{"formula": "Mg10ZnCdO12", "sg": "P-1", "xc": "SevenNet-0+D3(BJ) (machine-learned potential)", "K_0 [GPa]": 147}
{"formula": "InC(0001) surface", "sg": "P63/mmc", "case": "7.5 Å slab", "xc": "WC", "remark": "doubtful", "density of states within about 0.2 eV of the Fermi energy [states/eV per atom]": 0.786}
{"formula": "PbCdS2(10-10) surface", "sg": "R-3m", "case": "5.8 Å slab", "xc": "SCAN", "conduction band minimum below the vacuum level [eV]": 3.85}
{"formula": "Li2AgSn", "sg": "F-43m", "xc": "DFT (PBEsol)", "density of states within about 0.2 eV of the Fermi energy [states/eV per atom]": 0.275, "average Fermi velocity [10⁵ m/s]": 9.827}
{"formula": "spinel SiGe2N4", "xc": "DFT (PBE)", "ε_s": 16.2}
{"formula": "ordered In0.375Ga0.5Al0.125Se", "sg": "P3m1", "xc": "PET-OMat-S+D3(BJ) (machine-learned potential)", "enthalpy of formation [eV per atom]": -0.53}
{"formula": "CsRbSnBr6(110) surface", "sg": "F-43m", "case": "3.9 Å slab", "xc": "DFT (PBE)", "calculated band gap [eV]": 1.97}
{"formula": "ordered Sn0.25Ge1.75C", "sg": "Cm", "xc": "DFT (PBEsol)", "cell length a [angstrom]": 13.38, "b [angstrom]": 3.478, "cell length c [angstrom]": 8.569}
{"formula": "HfZrN", "sg": "Pmn21", "case": "(100) surface, 4.9 Å film", "xc": "DFT (LDA)", "remark": "doubtful: it includes the strain energy of another functional's geometry", "E_surf [J/m²]": 2.67}
{"formula": "Ge7Si5", "sg": "C2", "xc": "DFT (PBEsol)", "K_0 [GPa]": 79}
{"formula": "ordered Sb2Se1.5Te1.5", "sg": "P2/m", "xc": "PBE+D3", "remark": "doubtful: it includes the strain energy of another functional's geometry", "enthalpy of formation [eV per atom]": -0.36}
{"formula": "cubic aluminium antimonide", "case": "neutral antisite aluminum on the antimony sublattice (Al_{Sb}), 32 atoms/cell", "xc": "DFT (PBE)", "mean radial displacement of the defect's first coordination shell (positive outward) [angstrom]": -0.105, "maximum displacement of a host atom from its unrelaxed position [angstrom]": 0.105}
{"formula": "Sn2BiSb3Te8", "sg": "Pm", "xc": "DFT (LDA)", "enthalpy of formation [eV per atom]": -0.17}
{"formula": "V2TaMoSi4", "sg": "Pmm2", "xc": "r2SCAN+D3(BJ)-ATM", "density of states within about 0.4 eV of the Fermi energy [states/eV per atom]": 0.546}
{"formula": "Ga2AlB2P5(11-20) surface", "sg": "R3m", "case": "7.2 Å slab", "xc": "PBE+D3(BJ)", "conduction band minimum below the vacuum level [eV]": 4.29}
{"formula": "CrAu3(111) surface", "sg": "Pm-3m", "case": "9.3 Å slab", "xc": "DFT (PBEsol)", "mean nearest-neighbour (NN) spacing [angstrom]": 2.823, "height difference between the highest and lowest nuclei in the film [angstrom]": 7.044, "smallest interatomic separation [angstrom]": 2.819}
{"formula": "VTiCN", "sg": "R3m", "xc": "PET-OMat-S (machine-learned potential)", "volume per atom [Å^3/atom]": 9.4}
{"formula": "TaMoS2Se2", "sg": "P-6m2", "xc": "DFT (LDA)", "remark": "doubtful", "density of states within about 0.4 eV of the Fermi energy [states/eV per atom]": 0.393}
{"formula": "CdPdO2(110) surface", "sg": "Pmna", "case": "5.3 Å slab", "xc": "DFT (PBE)", "ionisation energy [eV]": 5.12}
{"formula": "ordered W0.875Mo0.125", "sg": "C2/m", "case": "tantalum atom occupying a tungsten lattice site (Ta_{W}) (site 3 of 4), 1/21 substitution", "xc": "DFT (r2SCAN)", "substitutional energy [eV]": -0.54}
{"formula": "TiTaO4", "sg": "I41md", "case": "Mn substituting for Ti, 25% Mn", "xc": "DFT (r2SCAN)", "remark": "doubtful", "density of states within about 0.4 eV of the Fermi energy [states/eV per atom]": 0.197, "spin polarization near E_F [%]": 79.16}
{"formula": "ordered In0.5GaAl0.5O3", "sg": "R3", "case": "titanium atom occupying an indium lattice site (Ti_{In}), 1/4 substitution", "xc": "PET-OMat-S (machine-learned potential)", "substitutional energy [eV]": -3.25}
{"formula": "ScGeSbTe4", "sg": "R3m", "case": "phosphorus atom occupying a tellurium lattice site (P_{Te}) (next to 3 Sc), 1/16 substitution", "xc": "rev-vdW-DF2", "cell length a [angstrom]": 4.157, "cell length c [angstrom]": 41.09, "mean dopant-site bond length (CN = 3) [angstrom]": 2.566, "ΔV/V (per-atom volumes) [%]": -2.297}
{"formula": "ordered Al0.2Sc0.8N(100) surface", "sg": "I4/m", "case": "13.9 Å slab", "xc": "PET-OMat-S (machine-learned potential)", "E_surf [J/m²]": 1.58}
{"formula": "ScGe2SbTe5", "sg": "P3m1", "case": "Cl substituting for Te (next to 6 Ge), 5% Cl", "xc": "DFT (LDA)", "remark": "doubtful", "total magnetization of the cell [μ_B]": 0.001, "largest local spin magnetic moment μ_spin [μ_B]": 0.000}
{"formula": "rock salt hafnium(IV) carbide", "sg": "Fm-3m", "xc": "DFT (r2SCAN)", "volume per atom [Å^3/atom]": 12.5}
{"formula": "ordered W0.5Mo0.5O3", "sg": "Pmc21", "case": "ultrathin sheet, 1-layer-thick film", "xc": "RPBE", "calculated minimum direct energy gap [eV]": 2.172}
{"formula": "ordered Sc0.75Al0.25N", "sg": "C2/m", "case": "neutral scandium vacancy (V_{Sc}) (site 2 of 2), supercell size: 32 atoms, reference: pure elements", "xc": "SevenNet-l3i5 (machine-learned potential)", "E_form [eV]": 7.33}
{"formula": "brucite-type H2FeO2", "xc": "LDA+U", "total magnetic moment per atom [Bohr magnetons per atom]": 0.80}
{"formula": "ordered Sn0.2Si0.8C", "sg": "P3m1", "xc": "HSE06@PBE", "calculated widest DOS gap near the Fermi level E_F [eV]": 1.845, "calculated HOMO-LUMO gap [eV]": 1.845}
{"formula": "indium(II) sulfide(010) surface", "sg": "Pnnm", "case": "21.4 Å slab", "xc": "DFT (PBEsol)", "remark": "doubtful: it includes the strain energy of another functional's geometry", "E_surf [J/m²]": 0.86}
{"formula": "In4P3As", "sg": "Amm2", "case": "neutral P vacancy (site 1 of 2), 32-atom cell", "xc": "DFT (PBEsol)", "mean radial displacement of the defect's first coordination shell (positive outward) [angstrom]": -0.183, "maximum displacement of a host atom from its unrelaxed position [angstrom]": 0.737}